Calculated properties

1. Fe9Mn3C4 in #1: r2SCAN net magnetic moment μ 1.84 μ_B/atom
2. Fe5O3F7 in #1: r²SCAN+U net magnetic moment μ 0.00 μ_B/atom
3. Sn2Fe2Sr in #59: r2SCAN net magnetic moment μ 0.00 μ_B/atom
4. Rb2CuF6 in I4/mmm: r2SCAN net magnetic moment μ 0.00 μ_B/atom
5. GeWF6 in #148: r²SCAN+U net magnetic moment μ 0.00 μ_B/atom
6. C12H8Eu2N4O14 in #15: r²SCAN+rVV10 net magnetic moment μ 0.15 μ_B/atom
7. MnK2P2S6 in #14: r²SCAN+rVV10 net magnetic moment μ 0.00 μ_B/atom
8. In5CrSr in #123: r2SCAN net magnetic moment μ 0.51 μ_B/atom
9. Mn2Na2As2O in #139: r2SCAN net magnetic moment μ 0.00 μ_B/atom
10. MoFeSr3O7 in #107: r²SCAN+U net magnetic moment μ 0.00 μ_B/atom
11. ZnPtSc3 in #63: r2SCAN net magnetic moment μ 0.00 μ_B/atom
12. Pt6Rh5Ni in #71: r2SCAN net magnetic moment μ 0.52 μ_B/atom
13. Pu3O8 in #36: r²SCAN+U net magnetic moment μ 0.00 μ_B/atom
14. ordered Hf0.5Ti0.5Zn2 in #47: r2SCAN net magnetic moment μ 0.00 μ_B/atom
15. Ni2CoY3 in #123: r2SCAN net magnetic moment μ 0.00 μ_B/atom
16. NiCoW in #44: r2SCAN net magnetic moment μ 0.00 μ_B/atom
17. Ni2Li3F7 in #36: r²SCAN+U net magnetic moment μ 0.00 μ_B/atom
18. CoFeTiSc in #216: r2SCAN net magnetic moment μ 0.00 μ_B/atom
19. MnSb4S7 in #12: r²SCAN+rVV10 net magnetic moment μ 0.00 μ_B/atom
20. PuMnRa2O6 in #225: r²SCAN+U net magnetic moment μ 0.00 μ_B/atom
21. Mn2Na3Br8 in #12: r²SCAN+U+rVV10 net magnetic moment μ 0.69 μ_B/atom
22. Zn2Pt4Ni3 in #12: r2SCAN net magnetic moment μ 0.30 μ_B/atom
23. ZnAgF5 in #14: r2SCAN net magnetic moment μ 0.00 μ_B/atom
24. Rh6CoV3 in #11: r2SCAN net magnetic moment μ 0.01 μ_B/atom
25. La6NiRu2 in C2/m: r2SCAN net magnetic moment μ 0.08 μ_B/atom
26. Pt9RhMn2 in #123: r2SCAN net magnetic moment μ 0.00 μ_B/atom
27. Ti2Ni in I4/mcm: r2SCAN net magnetic moment μ 0.00 μ_B/atom
28. ZnCuGe2O6 in #15: r²SCAN+U net magnetic moment μ 0.00 μ_B/atom
29. Cu2FeBr4 in I-42m: r²SCAN+U+rVV10 net magnetic moment μ 0.57 μ_B/atom
30. Ru2CrV5 in #139: r2SCAN net magnetic moment μ 0.08 μ_B/atom
31. AuPt2Pd3 in #123: r2SCAN net magnetic moment μ 0.19 μ_B/atom
32. In3Pt12Cr in #123: r2SCAN net magnetic moment μ 0.00 μ_B/atom